Computed values

Task: estimate the ωB97M-V/SMD//B3LYP-D4 with no outer waters result for aqueous-phase [Mo(C₆H₆O₇)(OH)₂(H₂O)] (distorted octahedral, triplet, ligand bound by 1 alcohol OH and 2 carboxyl O, protonated at carboxyl O and coordinated alcohol O; ligand, in any protonation state: citrate).
Answer: intrinsic atomic orbital charge on Mo 1.71 e, intrinsic atomic orbital charge on the citrate ligand -1.14 e, mean intrinsic atomic orbital charge per hydroxide ligand -0.39 e, intrinsic atomic orbital charge on the water ligand 0.20 e, intrinsic atomic orbital charge on the most positive H 0.447 e and spin population on Mo 1.87